First-principles data

Compound  Symmetry  Case  Method  Density of states within about 0.4 eV of the Fermi level [states/eV per atom]
YbMgGe  Pnma  neutral H interstitial (H(i)), 24-atom cell  MS-PBEl  0.245